With r²SCAN, we obtain for AuAgS₄ (#13) (+3% biaxial strain in the (001) plane) a volume of 21.7 Å³ per atom. With PET-OMat-S+D3(BJ) (machine-learned potential), we obtain for Ga₆AlAs₆Sb (#160) a volume of 23.7 Å³ per atom. With HSE06, we obtain for AgInZnSiTe₄ (#82) a volume of 33.4 Å³ per atom. With PET-MAD-S 1.6 (machine-learned potential), we obtain for MoTa₂Nb₄ (#12) a volume of 17.9 Å³ per atom. With PBEsol, we obtain for As4N6O (Pnnm) a volume of 16.1 Å³ per atom. With Stillinger-Weber (force field), we obtain for ordered Hg₀.₈Zn₀.₂Se₀.₂Te₀.₈ (#160) (+1% uniaxial strain along [0001]) a volume of 31.5 Å³ per atom. With r²SCAN, we obtain for Ti₅Ta (#189) a volume of 17.5 Å³ per atom. Calculations on ordered RuPSe₀.₅S₀.₅ (#4) with PBEsol yield a volume of 15.4 Å³ per atom. Calculations on ordered PbS₀.₅Te₀.₅ (#8) with r²SCAN yield a volume of 30.7 Å³ per atom. With HISS, we obtain for AuAl (P21/m) a volume of 16.9 Å³ per atom. Calculations on IrCo₅Ni (#65) (+3% biaxial strain in the (100) plane) with MACE-MPA-0 (machine-learned potential) yield a volume of 11.8 Å³ per atom. With TM, we obtain for Ta6FeBi2 (P-62m) a volume of 18.5 Å³ per atom.